Simulation summary

compound; symmetry; system; theory; result
Ag2BeGeTe4; I-4; temperature: 300; r²SCAN+rVV10; c-axis lattice thermal conductivity at room temperature from the Boltzmann transport equation with r2SCAN 1.39 W/m·K
TeSe2; C2/m; -; r²SCAN+rVV10; formation energy 0.01 eV per atom
monoclinic CsRb₂Hf₃Ge₃TaO₁₆; Cm, No. 8; -; PBE0; "calculated smallest valence-to-conduction band separation at the same k-point 6.03 eV; density 4.49 g cm⁻³; decomposition energy (negative if stable) 15 meV per atom"
orthorhombic RuIr₃BeSi₂; Pnma, No. 62; -; r²SCAN; formation energy -0.62 eV per atom
orthorhombic Ca₅Sm₂Rh; Cmcm, No. 63; (010) surface plane; GGA-PBEsol; surface energy 0.50 J m⁻²
monoclinic Zr₅Mo; C2/m, No. 12; (110) surface plane; r²SCAN; workfunction 3.25 eV
monoclinic lutetium tungstate (Lu₂W₃O₁₂); C2/c, No. 15; -; r²SCANh; "calculated smallest valence-to-conduction band separation at the same k-point 5.11 eV; density 8.26 g cm⁻³; decomposition energy (negative if stable) -6 meV per atom"
cubic Ba₃Bi₄O₁₂; Im3̄, No. 204; -; linear response in PBEsol; electron-phonon coupling constant 0.47
cubic YAu₂Al; Fm3̄m, No. 225; -; r²SCAN; formation energy -0.74 eV per atom
hexagonal AlTa₃O₆; P6₃22, No. 182; -; r²SCAN; "density 10.13 g cm⁻³; decomposition energy (negative if stable) 127 meV per atom; E_coh 7.10 eV per atom"
trigonal Sc₄TiB₄N₃; P3̄m1, No. 164; -; r²SCAN; cell volume per atom 10.3 Å³ per atom
monoclinic Cu₂Al₂Te₃Se; C2, No. 5; (210) surface plane; r²SCAN+rVV10; surface energy 0.58 J m⁻²
monoclinic Cs₃SrBiZrTe₃; P2₁/c, No. 14; -; HSE; calculated E_gap 1.92 eV
monoclinic lanthanum orthotantalate (LaTaO₄); P2₁/c, No. 14; temperature: 300; Boltzmann equation in r²SCAN; "average lattice thermal conductivity at room temperature (r2SCAN) 2.2 W/m·K; minimum over directions of the lattice thermal conductivity κ_l at room temperature from r2SCAN Boltzmann transport 1.30 W/m·K; anisotropy factor κ_lat(max)/κ_lat(min) at room temperature from the BTE with the r2SCAN meta-GGA 2.45; mean phonon Γ/ω (r2SCAN, 300 K) 2.8 %; Wigner coherence term as a fraction of the total lattice thermal conductivity at room temperature (r2SCAN, Boltzmann transport) 37.14 %"
α-tin(II) tungstate; -; temperature: 300; r²SCAN+U; "maximum directional κ_L at room temperature from the r2SCAN+U phonon Boltzmann transport equation 2.13 W/m·K; r2SCAN+U BTE mean phonon thermal conductivity at room temperature neglecting phonon-isotope scattering 1.92 W/m·K; four-phonon scattering fraction for heat-carrying modes at room temperature from the Boltzmann transport equation with r2SCAN+U 21.2 %; r2SCAN+U BTE phonon MFP at 50% thermal conductivity accumulation at room temperature 2.0 nm; κ_L along a at room temperature (BTE, r2SCAN+U) 2.13 W/m·K; r2SCAN+U phonon thermal conductivity in the b direction at room temperature from the Boltzmann transport equation 1.88 W/m·K"
BaPbLuTaO6; R3; -; r²SCAN; net spin moment 0.00 μ_B/atom